Calculated properties

When the reaction Hf(OtBu)4 → Hf(OtBu)3* + OtBu* (Hf(OtBu)4 = tetrakis(tert-butoxo)hafnium) at a full inhibitor layer of butanethiol (bound by BuSH → C4H9S* + ½ H2; 6.1 per nm²) on clean Cu(111) (1.48 nm² cell) is calculated with r²SCAN+rVV10 (remark: a surface atom is drawn up, over an unknown barrier; an inhibitor lifts off the surface, over an unknown barrier; an unconfirmed saddle; includes a rearrangement of the surface; the inhibitors move aside, over an unknown barrier), the Bader charge of the reacting Cu atom at the transition state is 0.48 e, the Bader charge of the reacting Hf atom at the transition state is 2.51 e and the Bader charge of the reacting O atom at the transition state is -1.16 e.